Simulation summary

DFT (r2SCAN) gives NbWAl6 (space group P4/mmm) (remark: without LO-TO splitting) an ω_max(Γ) of 379 cm-1. WC gives RhCo (space group Pm-3m, No. 221) a total magnetic moment per atom of 1.51 Bohr magnetons per atom. DFT (LDA) gives beta-quartz GeO2 (space group P6222) an effective mass of electrons of 0.44 m0. rev-vdW-DF2 predicts that SnGeSe2 (space group Pmn21, No. 31) (remark: doubtful) has an effective mass of electrons of 0.23 m0. DFT (PBE) predicts that TaIr3O8 (space group Cmmm, No. 65) (uniaxial [001] strain of -2.25%) (remark: doubtful: the average over energy may be far from the value at the Fermi level itself, and can even change the other way) has an electronic DOS in a window of about ±0.4 eV centered on the Fermi energy of 0.350 states/eV per atom. PET-OMat-S (machine-learned potential) predicts that SiGe (space group P-3m1, No. 164) (-2.4% biaxial strain parallel to (0001)) has a lowest zone-center optical phonon frequency (negative if imaginary) of 55.19 cm-1. DFT (r2SCAN) gives WNb2Mo3Co7 (space group R3m, No. 160) ((11-20)-plane biaxial strain: +1.5%, cell clamped out of plane) an electronic DOS in a window of about ±0.4 eV centered on the Fermi energy of 1.023 states/eV per atom, a spin polarization ratio near the Fermi energy of -25.89 % and a largest on-site spin moment of 1.936 μB. DFT (PBEsol) gives CoCu2 (space group Fm-3m, No. 225) a total magnetic moment per atom of 0.53 Bohr magnetons per atom.